Simulation summary

At the HSE level, a film with its surfaces parallel to the (100) planes of ordered Sc0.2In0.8N (thickness ≈ 7 Å, indexed as {310} in the underlying cubic cell, Ga substituted for the outermost In) shows a calculated electronic band gap of 0.8 eV. According to rMS-RPBEl, a substitutional Mo impurity at the vanadium site (Mo(V)) in PtV2Si2 in P4/mbm, tetragonal (1 out of 12) (remark: doubtful: it includes the strain energy of another functional's geometry) has a substitution energy E_sub of 0.6 eV. According to HSE, a substitutional Mo impurity at the Sc site (MoSc) (site 1 of 3) in HfSc5N6 in C2/m, monoclinic (1 out of 15) has a DOS near E_F (about ±0.4 eV) of 0.115 states/eV per atom. At the r²SCAN level, Ir2CaO6 in P-31m, trigonal shows a DOS near E_F (about ±0.2 eV) of 0.523 states/eV per atom, a spin polarisation near the Fermi level of -82.39 % and a largest local magnetic moment (spin contribution) of 0.918 μ_B. According to GGA-PBEsol, InAgAuY in Imm2, orthorhombic has a length of lattice vector a of 4.860 Å, a b-axis lattice constant of 4.868 Å, a unit-cell parameter c of 6.870 Å, a calculated density of 10.39 g/cm³, a mean nearest-neighbor separation of 2.974 Å and a mean nearest-neighbour (NN) distance of indium for a coordination number of 8 of 2.977 Å. At the HSE level, a substitutional Sn impurity at the In site (SnIn) (site 5 of 5) in Al2In5N3As4 in R3m, rhombohedral (1 out of 15) shows a DOS near E_F (about ±0.4 eV) of 0.045 states/eV per atom. According to optB88-vdW, In substituting for Pb in PbSi3 in P-4m2 (1 in 8) has a substitution energy E_sub of -0.2 eV. According to PET-OMat-S (machine-learned potential), a neutral Rh antisite on the Mg site (RhMg) (next to 3 Rh) in CuRhMg2Ba4 in P-6m2, hexagonal (32 atoms per supercell, pure elements as reference) has a defect formation enthalpy ΔH_f of 0.4 eV. At the BEEF-vdW level, Se substituting for As (site 1 of 3) in In6NP2As3 in P1 (1 in 12) (remark: doubtful: it includes the strain energy of another functional's geometry) shows a substitution energy E_sub of -0.9 eV. According to rVV10, an atomically thin sheet of SnPdSe4 in P2/m, monoclinic (2 layers thick) has an E_vac − E_CBM of 5.3 eV. At the WC level, HfK2H6(10-10) in P-62m, hexagonal (5.4 Å thick film) shows a valence band maximum below the vacuum level of 3.8 eV. At the r²SCAN level, CuGeSiP3 in Cm, monoclinic shows an E_f of -0.2 eV per atom.